BaHfBi2 (R-3m, No. 166); hybrid DFT (HSE06) (remark: without LO-TO splitting); top zone-centre optical mode 127 1/cm
CaB2SiO6 (R-3, No. 148); DFT (PBEsol) (remark: without LO-TO splitting); top zone-centre optical mode 1246 1/cm
HfRuTi2N2 (Pm); DFT (PBEsol) (remark: without LO-TO splitting); top zone-centre optical mode 594 1/cm
Sr2Mg3O5 (Immm, No. 71); DFT (PBEsol) (remark: without LO-TO splitting); top zone-centre optical mode 595 1/cm
ordered In0.5Ga0.5P0.5Sb0.5 (Pmm2, No. 25); DFT (r2SCAN) (remark: without LO-TO splitting); top zone-centre optical mode 318 1/cm
Ga2Te2BrI (Cm); optPBE-vdW (remark: without LO-TO splitting); top zone-centre optical mode 264 1/cm
KLuO2 (P6_3/mmc, No. 194), +4.5% shear, axes [1-100] and [11-20]; MACE-MPA-0 (machine-learned potential) (remark: without LO-TO splitting); top zone-centre optical mode 518 1/cm
MgTe (P4_2/mnm, No. 136); DFT (r2SCAN) (remark: without LO-TO splitting); top zone-centre optical mode 277 1/cm